{"compound": "CoCu3", "space_group": "Cmmm", "method": "PBEsol", "magnetization M [μ_B/atom]": 0.32}
{"compound": "Th₂MnN₃", "space_group": "C2/m", "method": "PBEsol", "magnetization M [μ_B/atom]": 0.00}
{"compound": "La3Co2Ga2", "space_group": "Pbcm", "method": "PBE", "magnetization M [μ_B/atom]": 0.00}
{"compound": "Cu2CoSnSe4", "space_group": "C2", "system": "+3% biaxial strain in the (001) plane", "method": "HSE06", "magnetization M [μ_B/atom]": 0.00}
{"compound": "VBrCl", "space_group": "Cm", "method": "optB88-vdW", "magnetization M [μ_B/atom]": 0.00}
{"compound": "V2Se3Te", "system": "sheet", "method": "HSE06", "magnetization M [μ_B/atom]": 0.33}
{"compound": "Mn₂CoFe", "space_group": "P4/mmm", "method": "LDA", "magnetization M [μ_B/atom]": 1.64}
{"compound": "FeMn₂SnO₆", "space_group": "R3", "method": "PBE", "remark": "not the ground state; doubtful", "magnetization M [μ_B/atom]": 1.20}
{"compound": "LiCr₂IO₆", "space_group": "P-31m", "method": "r2SCAN", "magnetization M [μ_B/atom]": 0.00}
{"compound": "FePt2Ni5", "space_group": "P4/mmm", "method": "LDA", "magnetization M [μ_B/atom]": 0.82}
{"compound": "NbMn₂Al", "space_group": "Fm-3m", "system": "+1% biaxial strain in the (001) plane", "method": "r2SCAN", "magnetization M [μ_B/atom]": 1.07}
{"compound": "VTe2", "system": "sheet, +2% biaxial strain in its plane", "method": "LDA", "remark": "doubtful", "magnetization M [μ_B/atom]": 0.09}
{"compound": "Mn₃Ru₃In₂C₂", "space_group": "P4mm", "method": "PBEsol", "magnetization M [μ_B/atom]": 0.69}
{"compound": "HfVS₄", "space_group": "P2₁/c", "method": "PBEsol", "magnetization M [μ_B/atom]": 0.17}
{"compound": "VSn₂S₆", "space_group": "P-3m1", "system": "+2% biaxial strain in the (0001) plane", "method": "LDA", "magnetization M [μ_B/atom]": 0.12}
{"compound": "Li4SbNi3O8", "space_group": "R-3m", "method": "r2SCAN", "magnetization M [μ_B/atom]": 0.31}
{"compound": "NiSb", "space_group": "P6₃/mmc", "system": "on the lattice of PdSb", "method": "PBE", "magnetization M [μ_B/atom]": 0.00}
{"compound": "Mg₂EuYNi₈", "space_group": "R3m", "method": "PBE+U", "magnetization M [μ_B/atom]": 0.45}
{"compound": "CrTi2N3", "space_group": "P-3m1", "method": "PBE", "magnetization M [μ_B/atom]": 0.37}
{"compound": "Fe₇PtPd₆", "space_group": "P4/mmm", "system": "-0.75% biaxial strain in the (001) plane", "method": "PBEsol", "magnetization M [μ_B/atom]": 1.61}
{"compound": "K₄CoGe₂O₇", "space_group": "P-1", "method": "r2SCAN", "magnetization M [μ_B/atom]": 0.21}
{"compound": "MnFePt₂", "space_group": "P4/mmm", "method": "PBEsol", "remark": "not the ground state", "magnetization M [μ_B/atom]": 1.89}
{"compound": "YMoSe₃", "space_group": "P3m1", "system": "+3.6% biaxial strain in the (0001) plane, other dimensions held", "method": "r2SCAN", "magnetization M [μ_B/atom]": 0.47}
{"compound": "VAg3", "space_group": "Pm-3m", "system": "-1% uniaxial strain along [111]", "method": "PBE", "magnetization M [μ_B/atom]": 0.90}